DFT results

Calculations on a Zn atom (with a share of the trapped electrons; neighbours O at 1.88 and 2.10 Å; nearest metal Ga at 2.50 Å; 1.52 Å from the defect) at an O vacancy (charge 0; the missing O was bonded to 2 In, 1 Ga and 1 Zn; nearest metals Zn at 1.5 Å, Ga at 1.6 Å, In at 2.3 Å, In at 2.6 Å and Zn at 3.8 Å) in InGaZnO₄ (amorphous, low density, 5.53 g/cm³) with LAK ΔSCF on r²SCAN geometries (remark: not checked against measurements; a learned potential made the glass) yield a zinc 2p core-level binding energy minus its mean value in the film without defects of 0.51 eV.